Simulation summary

With PBEsol on r2SCAN geometries, we obtain for a vanadium interstitial in nickel disilicide in Fm-3m (remark: not checked against measurements) a heat of solution of V from bulk vanadium of -0.69 eV. With PBEsol on r2SCAN geometries, we obtain for Au on Sc's site in ScAl in Pm-3m (remark: not checked against measurements) a dissolution energy of Au with elemental bulk Au and Sc as reference states of 0.28 eV.